Simulation summary

We ran WC on rhombohedral Na₃Li₂F₅ [R3̄m, rhombohedral] (+4.5% uniaxial strain along [0001]) and found that its calculated smallest direct gap is 6.633 eV.
When trigonal TaCrAlC [P3̄m1, trigonal] (at 10 GPa) is calculated with r²SCAN, the volume is 12 Å³ per atom.